| crystal | case | theory | remark | energy of the activated complex relative to the reactant in the gas phase [eV] |
|---|---|---|---|---|
| reaction CH3CH(CH3)OH* → CH3CH(CH3)O* + H* on Ru(0001) precovered with 1.3 DMBD per nm² | 1.59 nm² cell, dmbd: 2,3-dimethylbutadiene | optB88-vdW//rev-vdW-DF2 | the same calculation in rev-vdW-DF2 missed its lab check on clean surfaces' barriers; any barrier to entering the layer is left out | -0.37 |